Simulation summary

According to r²SCAN, ruthenium monosilicide (RuSi) (Pm-3m, No. 221) (remark: not checked against measurements) has an unbound Schottky defect formation energy per f.u. of 0.91 eV, an E_f of an antisite pair at infinite separation of 7.55 eV, a Ru Frenkel pair formation energy for well-separated defects of 8.76 eV and a Si Frenkel pair formation energy for well-separated defects of 6.74 eV. At the r²SCAN level, lanthanum disilicide (LaSi2) (I41/amd, No. 141) (remark: not checked against measurements) shows an unbound Schottky defect formation energy per f.u. of 2.26 eV, an E_f of an antisite pair at infinite separation of 7.36 eV, a La Frenkel pair formation energy for well-separated defects of 8.75 eV and a Si Frenkel pair formation energy for well-separated defects of 3.32 eV.